GaVWO6 [P42nm] by PBE -> mass per unit volume 6.92 g/cc, energy relative to competing phases 63 meV atom⁻¹, atomization energy per atom 5.96 eV per atom, DOS at E_F 0.37 per eV per atom
LiCuSi [P63/mmc, #194] by r2SCAN -> mass per unit volume 4.25 g/cc, energy relative to competing phases 67 meV atom⁻¹, atomization energy per atom 3.53 eV per atom, DOS at E_F 0.24 per eV per atom
Ti2RuOs4Ge3 [R-3m, #166] by r2SCAN -> mass per unit volume 13.96 g/cc, atomization energy per atom 6.34 eV per atom, DOS at E_F 0.08 per eV per atom
CaFeO2Br [P4mm, #99] by r2SCAN+rVV10 -> mass per unit volume 4.06 g/cc, energy relative to competing phases 103 meV atom⁻¹, atomization energy per atom 5.00 eV per atom
LiMgNiH6 [F-43m, #216] by r2SCAN -> mass per unit volume 2.54 g/cc, atomization energy per atom 2.64 eV per atom, DOS at E_F 0.19 per eV per atom
cubic perovskite CsHgF3 [Pm-3m] by r2SCAN+rVV10 -> mass per unit volume 6.85 g/cc, energy relative to competing phases -16 meV atom⁻¹, atomization energy per atom 3.09 eV per atom
EuAu2 [Imma] by r2SCAN -> mass per unit volume 12.84 g/cc, energy relative to competing phases -66 meV atom⁻¹, atomization energy per atom 3.83 eV per atom, DOS at E_F 0.42 per eV per atom
Rb2LaReO6 [Fm-3m] by PBE -> mass per unit volume 6.07 g/cc, atomization energy per atom 5.43 eV per atom
Li2MgTiO4 [Pc, #7] by r2SCAN -> mass per unit volume 2.79 g/cc, atomization energy per atom 5.46 eV per atom
Ba2ZrMoO6 [P42/mmc, #131] by r2SCAN+U -> mass per unit volume 6.51 g/cc, energy relative to competing phases 10 meV atom⁻¹
Ti2CCl2 MXene by r2SCAN+rVV10 -> mass per unit volume 3.85 g/cc, energy relative to competing phases -103 meV atom⁻¹, atomization energy per atom 5.70 eV per atom, DOS at E_F 0.31 per eV per atom
Nb6O13 [C2/m, #12] by r2SCAN -> mass per unit volume 4.90 g/cc, energy relative to competing phases 32 meV atom⁻¹, atomization energy per atom 6.77 eV per atom, DOS at E_F 0.35 per eV per atom
Sr2RhH5 [P4/nmm, #129] by r2SCAN+rVV10 -> mass per unit volume 4.34 g/cc, energy relative to competing phases -9 meV atom⁻¹, atomization energy per atom 3.35 eV per atom [expt.: Sr2RhH5 (fluorite-type metal lattice, Fm-3m): density 4.2 g/cm³]
NaBiCu2O4 [P4/nmm, #129] by r2SCAN -> mass per unit volume 7.02 g/cc, energy relative to competing phases 72 meV atom⁻¹, atomization energy per atom 3.86 eV per atom
LiYVO4 [P-421m, #113] by r2SCAN+U -> mass per unit volume 4.52 g/cc, energy relative to competing phases 44 meV atom⁻¹
CaAuAs [P63/mmc] by PBE -> mass per unit volume 7.53 g/cc, energy relative to competing phases -117 meV atom⁻¹, atomization energy per atom 3.52 eV per atom, DOS at E_F 0.04 per eV per atom
alpha-NaFeO2-type KBiS2 by r2SCAN+rVV10 -> mass per unit volume 4.83 g/cc, energy relative to competing phases -74 meV atom⁻¹, atomization energy per atom 3.36 eV per atom
BaS2O7 [P-1, #2] by r2SCAN -> mass per unit volume 2.81 g/cc, energy relative to competing phases 5 meV atom⁻¹, atomization energy per atom 4.73 eV per atom
Fe5Co8Si3 [Pm-3m, #221] by r2SCAN -> mass per unit volume 7.81 g/cc, energy relative to competing phases 12 meV atom⁻¹, atomization energy per atom 5.05 eV per atom, DOS at E_F 0.24 per eV per atom
AgP2O6 [Pmc21, #26] by r2SCAN -> mass per unit volume 2.73 g/cc, atomization energy per atom 4.72 eV per atom
Li2CuN [P-3m1, #164] by r2SCAN+rVV10 -> mass per unit volume 3.60 g/cc, energy relative to competing phases 28 meV atom⁻¹, atomization energy per atom 3.39 eV per atom
U3Si2C2 [I4/mmm] by r2SCAN -> mass per unit volume 11.05 g/cc, energy relative to competing phases 322 meV atom⁻¹, atomization energy per atom 5.91 eV per atom, DOS at E_F 1.23 per eV per atom
Ba2CrPaO6 [P4/mbm, #127] by r2SCAN -> mass per unit volume 7.38 g/cc, energy relative to competing phases 44 meV atom⁻¹, atomization energy per atom 6.35 eV per atom
ScVNi2Sb2 [R3m, #160] by r2SCAN -> mass per unit volume 7.08 g/cc, atomization energy per atom 4.44 eV per atom, DOS at E_F 0.437 per eV per atom
LaFeI5Br [P1] by r2SCAN+rVV10 -> mass per unit volume 4.80 g/cc, energy relative to competing phases 94 meV atom⁻¹, atomization energy per atom 3.27 eV per atom
Zr2AlN [P-3m1, #164] by r2SCAN+rVV10 -> mass per unit volume 5.68 g/cc, energy relative to competing phases 175 meV atom⁻¹, atomization energy per atom 6.24 eV per atom, DOS at E_F 0.35 per eV per atom
PbCl2 [P63mc] by r2SCAN+rVV10 -> mass per unit volume 5.49 g/cc, energy relative to competing phases 80 meV atom⁻¹, atomization energy per atom 3.29 eV per atom [expt.: PbCl2 (Pnma): density 5.85 g/cm³ (293 K), cohesive energy 191.2 kcal/mol]
Mn3Ti2O8 [C2/m, #12] by r2SCAN -> mass per unit volume 4.50 g/cc, atomization energy per atom 5.84 eV per atom
LuCoBe [Pnma, #62] by r2SCAN -> mass per unit volume 9.35 g/cc, energy relative to competing phases 91 meV atom⁻¹, atomization energy per atom 4.40 eV per atom, DOS at E_F 0.74 per eV per atom
KLi(NO3)2 [R-3] by r2SCAN -> mass per unit volume 2.25 g/cc, energy relative to competing phases 16 meV atom⁻¹, atomization energy per atom 3.93 eV per atom
MnGa2 [C2/m, #12] by r2SCAN+rVV10 -> mass per unit volume 6.91 g/cc, atomization energy per atom 3.27 eV per atom, DOS at E_F 0.346 per eV per atom
Na3PaSe4 [I-43m, #217] by r2SCAN+rVV10 -> mass per unit volume 4.98 g/cc, atomization energy per atom 4.14 eV per atom